We ran r²SCAN on cubic MnFeAs(110) (F-43m) (7.7 Å thick film) (remark: doubtful) and found that its net magnetization is 1.42 μ_B/atom.

We ran HSEsol on a sheet of MnSn2O2Cl2 (C2/m) (1 layer) (remark: not the ground state) and found that its net magnetization is 0.71 μ_B/atom.

We ran MGGAC on hexagonal TaFeAs (P-62m) and found that its net magnetization is 0.62 μ_B/atom.

We ran r²SCAN on trigonal TlMnAsI6(11-20) (P312) (14.6 Å thick film) and found that its net magnetization is 0.56 μ_B/atom.

When cubic Fe(111) (Fm-3m) (11.8 Å thick film) is calculated with GGA-PBEsol (remark: doubtful), the net magnetization is 0.29 μ_B/atom.

When orthorhombic SrPb3V2O8 (Amm2) is calculated with r²SCAN-L, the net magnetization is 0.14 μ_B/atom.

When the (101) surface of ScTi4In5 (P4/mmm) (11.9 Å film) is calculated with optPBE-vdW (remark: doubtful), the net magnetization is 0.13 μ_B/atom.

When MnSe2O5 (C2/c) is calculated with DFT-LDA, the net magnetization is 0.62 μ_B/atom.